Calculations on VAg4 (C2/m) with PBEsol yield a N(E) within ~0.4 eV of EF of 0.735 states/eV per atom, a frequency of the highest optical mode at Γ in the computed cell of 205.0 cm⁻¹ and a maximum local spin moment of 2.407 Bohr magnetons.
Calculations on Ti2RuNi2Si5 (I4mm) (I4mm ordered phase, 56% dissimilar pairs) with v2-sregTM yield a N(E) within ~0.4 eV of EF of 0.470 states/eV per atom.